DFT results

Within r2SCAN+rVV10, Cs2AuI6Br [I4/mmm] is found to have a calculated E_gap of 1.03 eV. trigonal WTeSe [#164] was studied in r2SCAN+rVV10 shifted to the HSE06 gap, where its refractive index at 589 nm (E ⊥ c) equals 4.70 and its real part of the refractive index for E ∥ c at 589 nm equals 3.60. Within r2SCAN+rVV10, orthorhombic RbRuCl6 [#66] is found to have a ΔE to next VB (same spin) of 0.00 eV. tetragonal Fr4Pa3O10 [#139] was studied in r2SCAN, where its unscreened Drude plasma energy equals 1.33 eV, its minimum principal-axis bare plasma energy ħω_p,min equals 0.97 eV, its lowest plasmon frequency equals 0.83 eV, its above-plasmon transparency window width equals 3.15 eV, its solar absorptance of an opaque sample equals 86 % and its daylight transmission at 10 nm thickness equals 94 %. orthorhombic Sr2NiAu [#38] was studied in r2SCAN, where its mean atoms-in-molecules (AIM) charge on Sr equals 1.28 e, its mean atoms-in-molecules (AIM) charge on Ni equals -1.04 e and its mean atoms-in-molecules (AIM) charge on Au equals -1.52 e. Within r2SCAN shifted to the HSE06 gap, trigonal EuAl2Si2O8 [#147] is found to have a refractive index at 589 nm (E ⊥ c) of 1.57 and a real part of the refractive index for E ∥ c at 589 nm of 1.58. monoclinic Y2Ag2SeS3 [#8] was studied in r2SCAN, where its bulk/shear modulus ratio equals 2.17, its longitudinal speed of sound equals 4.58 km s⁻¹, its transverse acoustic velocity equals 2.45 km s⁻¹, its Debye sound velocity vD equals 2.73 km s⁻¹, its Debye characteristic temperature equals 288 K and its lower limit of lattice thermal conductivity equals 0.66 W/(m·K). rhombohedral Sc2BiTe [#160] was studied in r2SCAN+rVV10, where its unscreened Drude plasma energy equals 2.24 eV, its minimum principal-axis bare plasma energy ħω_p,min equals 1.57 eV, its lowest plasmon frequency equals 15.89 eV, its solar absorptance of an opaque sample equals 59 %, its daylight transmission at 10 nm thickness equals 34 % and its bandwidth of hyperbolic dispersion equals 0.05 eV. Within r2SCAN+rVV10, triclinic C7H13Cl2Mo2NO6 [#2] is found to have an effective electron mass at 24° to the [110] direction of 17 m₀, an effective mass mn* for electrons 21° away from the a axis of 27 m₀ and an effective electron mass at 14° to the ab-plane normal of 34 m₀. monoclinic La6RuIrAu2 [#14] was studied in r2SCAN, where its nearest-neighbour La–Ru distance equals 2.78 Å, its nearest-neighbour La–Ir distance equals 2.83 Å and its nearest-neighbour La–Au distance equals 3.12 Å. Within r2SCAN, tetragonal Sc3Mg4Ag [#123] is found to have a DOS at the Fermi level of 0.70 per eV per atom. Within r2SCAN+rVV10, monoclinic Sn(NH2)2F2 [#12] is found to have a compression modulus of 45 GPa.